First-principles data

Compound & Symmetry & System & Theory & Remark & Result \\
\hline
Hf3S4Te4V & P3m1 & - & GGA-PBEsol & - & density of states within about 0.4 eV of the Fermi level 0.419 states/eV per atom; spin polarisation near the Fermi level 30.67 %; largest spin moment on one atom 1.242 μB \\
Al5Ru6Ta & Cmmm & - & HSE & - & density of states within about 0.4 eV of the Fermi level 0.457 states/eV per atom \\
Ge10Sn3SiC2 & Cm & +1.2% uniaxial strain along [010] & r²SCAN & - & density of states within about 0.4 eV of the Fermi level 0.135 states/eV per atom; energy relative to the unstrained cell 0.994 meV/atom; uniaxial stress, positive in tension 1.344 GPa \\
NbO6W2 & P4_2/mnm & - & mBEEF & - & density of states within about 0.4 eV of the Fermi level 0.428 states/eV per atom \\
TiNb2WSe8 & Pmm2 & - & HSE06+D3(BJ) & - & density of states within about 0.4 eV of the Fermi level 0.176 states/eV per atom; spin polarisation near the Fermi level 20.07 %; largest spin moment on one atom 0.489 μB \\
Al6CoCuPt4 & I4/mmm & -1% biaxial strain in the (001) plane & TASK & - & density of states within about 0.4 eV of the Fermi level 0.305 states/eV per atom \\
Mn4PbSc4Si3 & I4mm & spins alternating (101) planes & HSE & - & density of states within about 0.4 eV of the Fermi level 0.577 states/eV per atom; largest spin moment on one atom 4.165 μB; energy relative to the ferromagnetic start 158.0 meV per Mn atom \\
Cu4GeNi2O10Si & Cm & - & OFR2 & - & density of states within about 0.4 eV of the Fermi level 0.292 states/eV per atom; spin polarisation near the Fermi level 5.53 %; largest spin moment on one atom 1.597 μB \\
C18H8N4Se2 & C2/m & at 1 GPa & vdW-DF2 & - & density of states within about 0.4 eV of the Fermi level 0.178 states/eV per atom \\
GaO4Os & P2_1/c & -1% biaxial strain in the (100) plane & r²SCAN & - & density of states within about 0.4 eV of the Fermi level 0.520 states/eV per atom; energy relative to the unstrained cell 3.050 meV/atom; mean in-plane stress, positive in tension -4.463 GPa \\
NbPdSi & Pnma & +2% uniaxial strain along [100] & HISS & - & density of states within about 0.4 eV of the Fermi level 0.389 states/eV per atom; energy relative to the unstrained cell 3.648 meV/atom; uniaxial stress, positive in tension 3.943 GPa \\
Al2CLa2Mn2 & C2/m & spins ferromagnetic & BEEF-vdW & - & density of states within about 0.4 eV of the Fermi level 0.870 states/eV per atom; spin polarisation near the Fermi level -35.70 %; largest spin moment on one atom 1.815 μB \\
molybdenum monoarsenide & Cmcm & - & GGA-PBEsol & - & density of states within about 0.4 eV of the Fermi level 0.678 states/eV per atom; shear modulus (Hill average) 91.88 GPa; Young's modulus (Hill average) 239.2 GPa; Poisson's ratio (Hill average) 0.301; longitudinal speed of sound in a polycrystal 5.940 km/s; transverse speed of sound in a polycrystal 3.167 km/s \\
W18O49 & P2/m & +1.5% biaxial strain in the (001) plane & optB86b-vdW & - & density of states within about 0.4 eV of the Fermi level 0.193 states/eV per atom \\
NbTe2 & P-6m2 & -2% uniaxial strain along [1-100] & r2SCAN+D3(BJ)-ATM & - & density of states within about 0.4 eV of the Fermi level 0.745 states/eV per atom \\
Co6Ni4PdPt3 & P1 & - & GGA-PBEsol & - & density of states within about 0.4 eV of the Fermi level 1.143 states/eV per atom; spin polarisation near the Fermi level -54.85 %; largest spin moment on one atom 1.826 μB \\
GeSiY & P-6m2 & P-6m2 order with 33% unlike pairs & HSE & doubtful & density of states within about 0.4 eV of the Fermi level 0.466 states/eV per atom \\
ZrNbZn6 & Amm2 & - & HSE & - & density of states within about 0.4 eV of the Fermi level 0.405 states/eV per atom \\
Pt3Se7TeZr & P3m1 & - & GFN1-xTB (tight binding) & doubtful: it relaxed to a cell whose proportions differ from the given one's by over 8% & density of states within about 0.4 eV of the Fermi level 0.692 states/eV per atom \\
RuNiCu9Al & P3m1 & - & r²SCAN & - & density of states within about 0.4 eV of the Fermi level 0.583 states/eV per atom \\
In6AlPSb6 & Imm2 & on the lattice of Ga6AlPSb6 & GGA-PBEsol & - & density of states within about 0.4 eV of the Fermi level 0.047 states/eV per atom \\
AgBi2In8 & C2/m & -3.6% biaxial strain in the (100) plane & EV93 & - & density of states within about 0.4 eV of the Fermi level 0.465 states/eV per atom \\
μ-Co7Nb6 & - & -1% uniaxial strain along [0001] & GGA-PBEsol & - & density of states within about 0.4 eV of the Fermi level 1.237 states/eV per atom; spin polarisation near the Fermi level -3.30 %; largest spin moment on one atom 0.754 μB; energy relative to the unstrained cell 1.402 meV/atom; uniaxial stress, positive in tension -3.320 GPa \\
AsIn3Sb2 & P-3m1 & -1.6% uniaxial strain along [0001] & OFR2 & - & density of states within about 0.4 eV of the Fermi level 0.537 states/eV per atom \\